First-principles data

With RPBE//rev-vdW-DF2, we obtain for adsorbed Si(CH3)(N(C(CH3)(NCH3))(CH3)) on the Ni(111) surface (remark: the same calculation in rev-vdW-DF2 missed its lab check) a formation energy referenced to gas-phase CH4, NH3, SiH4 and H2 of 5.05 eV. Calculations on Ni(CH3CH(CH3)NC(CH3)NC(CH3)CH3) adsorbed on Ni-terminated δ-Ni2Si(100) (axes b < a < c) with RPBE//rev-vdW-DF2 (remark: the same calculation in rev-vdW-DF2 missed its lab check) yield a formation energy relative to Ni(s), CH4(g), NH3(g) and H2(g) of 8.50 eV. With rev-vdW-DF2, we obtain for cyclo-CH2CH2CH2CHCHCH adsorbed on Rh(211) (remark: this method missed its lab check) an energy of formation from CH4(g) and H2(g) of 3.40 eV. With RPBE//rev-vdW-DF2, we obtain for SiH adsorbed on the Si-terminated CoSi2(111) surface (remark: the same calculation in rev-vdW-DF2 missed its lab check) an energy of formation from SiH4(g) and H2(g) of -0.57 eV. Calculations on ring-C5 adsorbed on Ru(10-15) (ring-C5: a ring of bare carbon atoms) with optB88-vdW//rev-vdW-DF2 (remark: the same calculation in rev-vdW-DF2 missed its lab check) yield an energy of formation from CH4(g) and H2(g) of 8.73 eV. Calculations on the F_O defect in a-In-Ga-Zn-O with a cation ratio of In:Ga:Zn = 3:1:2 (O site, original bond lengths 1.90 Å (Ga), 2.04 Å (In), 2.20 Å (In), Fermi energy at the CBM, relative to ½F2 and ½O2) with HISS (remark: a learned potential made the glass; not checked against measurements; one site in one model) yield a defect formation energy, q = +1 of -1.15 eV and a defect formation energy, q = -1 of 0.28 eV. With optB86b-vdW on r²SCAN geometries, we obtain for the neutral Va_Ti defect in RuTi in #221 (remark: not checked against measurements) an E_form vs. elemental bulk Ti of 3.44 eV. Calculations on MoH(cyclo[CCHCHCHCH])(CO)3 adsorbed on Mo(110) with rev-vdW-DF2 (remark: this method missed its lab check; some starts fell apart, so it may be short-lived) yield a formation energy relative to Mo(s), CH4(g), H2O(g) and H2(g) of 6.57 eV. With DD-PBE0, we obtain for a-Ga2O3 + 1 H2O (incorporated molecularly or as 2 OH) (at a site beside a void where it rests at charge 0 as two hydroxyls, with O bonded to Ga at 1.90 Å, Ga at 1.92 Å, and O bonded to Ga at 1.87 Å, Ga at 2.25 Å, Fermi level at the conduction band minimum, against water vapour) (remark: a learned potential made the glass; not checked against measurements, and a related check on crystals missed; without dispersion; one site in one model) a defect formation energy, q = 0 of -1.11 eV. Calculations on V_Si near the interface of Si0.75Ge0.25 grown pseudomorphically on Si(001) (2.1 Å into the Si0.75Ge0.25 from interface 1, at a site bonded to 4 Si, Fermi level at the VBM of Si0.75Ge0.25, against Si) with DFT-r2SCAN (remark: one site in one model; not checked against measurements) yield a formation energy (q = -1) of 4.11 eV and a formation energy (q = -2) of 4.51 eV. With r²SCAN+rVV10//rev-vdW-DF2, we obtain for Ta(CH3)3 on N-terminated ε-TaN(10-11) (remark: the same calculation in rev-vdW-DF2 missed its lab check) a formation energy w.r.t. Ta(s) + CH4(g) + H2(g) of 0.38 eV. With DFT-HSE06, we obtain for an interstitial N2 molecule in amorphous Ga-Zn oxide (Ga:Zn = 1:5) (at a site beside a void where it rests at charge 0 as an N2 molecule, with N bonded to no metal, and N bonded to Zn at 2.39 Å, Fermi level at the conduction band minimum, against N2 gas) (remark: a learned potential made the glass; not checked against measurements; without dispersion; one site in one model) a defect formation energy, q = 0 of 0.73 eV. Calculations on N_ad on the Si-terminated tetragonal MoSi2(112) slab already carrying Si adatoms at an areal density of 16.9 nm⁻² (slab area 1.24 × 10⁻¹⁴ cm² per cell) with optB88-vdW//rev-vdW-DF2 (remark: the same calculation in rev-vdW-DF2 missed its lab check on clean surfaces; the surface itself rearranges; the layer rearranges into a lower form than its reference; the layer has a lower arrangement that the search missed) yield an energy of formation from NH3(g) and H2(g) of -0.05 eV and a ΔE_ads relative to the clean surface (positive = weaker adsorption) of 0.17 eV. With DD-PBE0, we obtain for a self-trapped-hole peroxide center with net charge +2 in amorphous Ga-Zn mixed oxide ([Ga]:[Zn] = 1:2) (on atoms up to a few Å from an O site at the VB top, whose original bonds to Zn measured 1.86, 1.87 and 1.87 Å, Fermi level at the CB bottom, compared with the defect-free film) (remark: a learned potential made the glass; not checked against measurements, and a related check on crystals missed; one site in one model) a defect formation energy, q = +2 of 5.94 eV. With DFT-HSE06, we obtain for hydrogen interstitial (H_i) in amorphous In-Ga oxide with In:Ga = 2:1 (mean over 14 sites with 2 In around the site, Fermi level at the conduction band minimum, against ½H2) (remark: a learned potential made the glass; not checked against measurements) a formation energy E_f of the -1 charge state (-1 state restricted to the hydride) of 1.26 eV. With optB88-vdW//rev-vdW-DF2, we obtain for Al(C2H5)2Cp adsorbed on Al/Ir-terminated IrAl(110) (remark: the same calculation in rev-vdW-DF2 missed its lab check) a formation energy (against Al(C2H5)2Cp(g)) of -3.00 eV and a formation energy w.r.t. Al(s) + CH4(g) + H2(g) of 5.42 eV. Calculations on SiOH adsorbed on Si-terminated Mo3Si(110) with rev-vdW-DF2 (remark: this method missed its lab check) yield a reaction energy to form it from the gases H2O, SiH4 and H2 of -1.37 eV. With DFT-r2SCAN, we obtain for Cl on O's site in amorphous InGaZnO4 of low density (5.24 g/cm³) (at an O site originally bonded to Ga at 1.84 Å, Ga at 1.84 Å, Zn at 2.04 Å, Fermi level at the conduction band minimum, against ½Cl2 and ½O2) (remark: a learned potential made the glass; not checked against measurements; one site in one model; in a larger cell the conduction band may take its electrons) a defect formation energy, q = -1 of 3.43 eV. With optB88-vdW//rev-vdW-DF2, we obtain for adsorbed B atom on NiSi(111) with mixed Ni–Si termination (remark: the same calculation in rev-vdW-DF2 missed its lab check) an energy of formation from BH3(g) and H2(g) of -0.76 eV. Calculations on surface-bound SiH2SiH2 on silicon-terminated C54-TiSi2(111) with optB88-vdW//rev-vdW-DF2 (remark: the same calculation in rev-vdW-DF2 missed its lab check) yield an energy of formation from SiH4(g) and H2(g) of -0.42 eV. Calculations on CCHCH2CCCHCHC/Ir(211) with optB88-vdW//rev-vdW-DF2 (remark: the same calculation in rev-vdW-DF2 missed its lab check) yield an energy of formation from CH4(g) and H2(g) of 7.51 eV. With DFT-r2SCAN, we obtain for N on O's site in amorphous In-Ga oxide (In:Ga = 1:1) (at an O site originally bonded to Ga at 1.83 Å, In at 2.09 Å, In at 2.10 Å, Fermi level at the conduction band minimum, against ½N2 and ½O2) (remark: a learned potential made the glass; not checked against measurements, and a related check on crystals missed; one site in one model; includes a lasting rearrangement of the glass; the holes would rather be in the valence band) a defect formation energy, q = +1 of 6.21 eV. Calculations on AlClI(ads) on Al3Sc(111) with Al/Sc termination with RPBE//rev-vdW-DF2 (remark: the same calculation in rev-vdW-DF2 missed its lab check) yield a formation energy relative to Al(s), HCl(g), HI(g) and H2(g) of -2.68 eV. Calculations on the CHCHC adsorbate on the Co/Si-terminated CoSi(100) slab with a pre-existing Si adlayer of 16.2 atoms nm⁻² (slab area 1.17 × 10⁻¹⁴ cm² per cell) with RPBE//rev-vdW-DF2 (remark: the same calculation in rev-vdW-DF2 missed its lab check on clean surfaces; the surface itself rearranges; the layer rearranges into a lower form than its reference; the layer is metastable) yield an energy of formation from CH4(g) and H2(g) of 3.76 eV and a ΔE_ads relative to the clean surface (positive = weaker adsorption) of -0.94 eV. With r²SCAN+rVV10//rev-vdW-DF2, we obtain for Ti(N(CH3)2)(NH3) adsorbed on the N/Ti-terminated TiN(100) surface (remark: the same calculation in rev-vdW-DF2 missed its lab check) a formation energy relative to Ti(s), CH4(g), NH3(g) and H2(g) of 1.07 eV. Calculations on SiH2F adsorbed on the Si-terminated Mo5Si3(110) surface with optB88-vdW//rev-vdW-DF2 (remark: the same calculation in rev-vdW-DF2 missed its lab check) yield a reaction energy to form it from the gases HF, SiH4 and H2 of -2.51 eV. With rev-vdW-DF2, we obtain for SiHN(CH3)2 adsorbed on the Si-terminated NiSi2(111) surface (remark: this method missed its lab check) a formation energy referenced to gas-phase CH4, NH3, SiH4 and H2 of 0.70 eV. With r²SCAN+rVV10//rev-vdW-DF2, we obtain for BHN(C(CH3)(NCH(CH3)2))(CH(CH3)2) on Cu(111) (remark: the same calculation in rev-vdW-DF2 missed its lab check) a formation energy referenced to gas-phase BH3, NH3, CH4 and H2 of 5.20 eV. Calculations on SiFI2(ads) on IrSi(011) (b < a < c setting) with outermost Si layer with r²SCAN+rVV10//rev-vdW-DF2 (remark: the same calculation in rev-vdW-DF2 missed its lab check; some starts fell apart, so it may be short-lived) yield a formation energy referenced to gas-phase HF, SiH4, HI and H2 of -4.81 eV. With optB88-vdW//rev-vdW-DF2, we obtain for Ta(CH2) adsorbed on the Si-terminated TaSi2(10-12) surface (remark: the same calculation in rev-vdW-DF2 missed its lab check) a formation energy w.r.t. Ta(s) + CH4(g) + H2(g) of 1.14 eV. With DFT-r2SCAN, we obtain for interstitial O near the interface of amorphous Al2O3 on amorphous InGa3Zn2O8 (0.9 Å into the amorphous InGa3Zn2O8 from interface 2, bonded to 1 Al + 1 In + 1 O at charge +2, bonded to 1 Ga + 1 In + 1 Zn at charge -2, Fermi level at the VBM of amorphous InGa3Zn2O8, against O2 molecules) (remark: one site in one model; includes a wider rearrangement of the stack; the defect moves or rebonds away from this site; not converged with the cell's size; its depth differs with its charge; not checked against measurements) a formation energy (q = -1) of 1.58 eV and a formation energy (q = -2) of 2.03 eV. With DFT-r2SCAN, we obtain for an O vacancy in the near-interface region of a SiO2/Si3N4 heterostructure (a-SiO2 side, 5.2 Å from interface 2, site with 2 Si nearest neighbors, Fermi level at the valence band maximum of a-Si3N4, O2 molecule reference) (remark: one site in one model; not checked against measurements) a formation energy (q = +1) of 6.20 eV and a formation energy (q = 0) of 5.46 eV.